DFT results

r2SCAN+rVV10 gives the (10-17) surface of PbGa2I6 in R3 a surface energy σ of 0.2 J/m2.
r2SCAN gives a CuAlSeS(0 1 1) slab in I2$_1$2$_1$2$_1$, no. 24 a surface energy σ of 0.6 J/m2.
r2SCAN predicts that a Sc$_2$Mn$_3$Ir(0 0 1) slab in C2/m, no. 12 has a surface energy σ of 1.9 J/m2.
r2SCAN predicts that a Zr$_4$Ti$_3$(12$\bar{3}$3) slab in P6$_3$/m, no. 176 has a surface energy σ of 1.9 J/m2.
r2SCAN gives a Ga$_2$SbP(1 1 0) slab in P$\bar{4}$m2, no. 115 a surface energy σ of 0.8 J/m2.
r2SCAN predicts that a Nb$_3$WMo$_6$(1 0 $\bar{2}$) slab in P2$_1$/m, no. 11 has a surface energy σ of 2.9 J/m2.
r2SCAN predicts that the (114) surface of Ca2BiF2 in I4/mmm (remark: perhaps lowered by a distortion) has a surface energy σ of 0.7 J/m2.
r2SCAN predicts that a Ba$_{11}$Sr$_4$ScO$_{16}$(0 0 1) slab in I4/mmm, no. 139 has a surface energy σ of 0.4 J/m2.
r2SCAN predicts that a Ta$_5$Ga$_2$C$_3$(10$\bar{1}$1) slab in R$\bar{3}$m, no. 166 has a surface energy σ of 2.4 J/m2.
r2SCAN predicts that a LaNiAs(10$\bar{1}$3) slab in P6$_3$/mmc, no. 194 (no spin) has a surface energy σ of 1.2 J/m2.
r2SCAN gives a Ti$_2$IrZn(1 1 0) slab in Fm$\bar{3}$m, no. 225 a surface energy σ of 1.6 J/m2.
r2SCAN+U gives a Cu$_3$Nb$_2$O$_8$(0 1 $\bar{1}$) slab in P$\bar{1}$, no. 2 a surface energy σ of 0.8 J/m2.
r2SCAN predicts that a Mg$_2$ZnBN$_3$(21$\bar{3}$0) slab in P6$_3$/mmc, no. 194 has a surface energy σ of 1.2 J/m2.
r2SCAN gives a Ta$_2$ReTc(2 1 1) slab in Fm$\bar{3}$m, no. 225 a surface energy σ of 3.5 J/m2.
r2SCAN gives a SrRh$_4$As$_2$(1 1 0) slab in P4$_2$/mnm, no. 136 a surface energy σ of 1.3 J/m2.
r2SCAN+U predicts that a CdNiFe$_4$O$_8$(01$\bar{1}$2) slab in R3m, no. 160 (remark: may be polar) has a surface energy σ of 1.3 J/m2.
r2SCAN predicts that the (102) surface of In2GeS in I-42d has a surface energy σ of 0.6 J/m2.
r2SCAN predicts that a hexagonal niobium disilicide(21$\bar{3}$0) slab has a surface energy σ of 2.2 J/m2.
r2SCAN gives a TiMn$_2$ Laves phase(0001) slab a surface energy σ of 2.5 J/m2.
r2SCAN gives the (213) surface of Ni3Zn in I4/mmm a surface energy σ of 2.1 J/m2.
r2SCAN+rVV10 predicts that a Cs$_3$Mg$_2$Cl$_7$(0 0 1) slab in I4/mmm, no. 139 has a surface energy σ of 0.1 J/m2.
r2SCAN gives a Pt$_2$Cu(0 0 1) slab in Pnma, no. 62 a surface energy σ of 1.7 J/m2.
r2SCAN gives a Sr$_{16}$GaRh$_7$Ta$_8$O$_{48}$(1 1 0) slab in I4/m, no. 87 a surface energy σ of 1.4 J/m2.
r2SCAN+rVV10 gives a K$_2$Sb$_4$S$_7$(1 1 2) slab in C2/c, no. 15 a surface energy σ of 0.3 J/m2.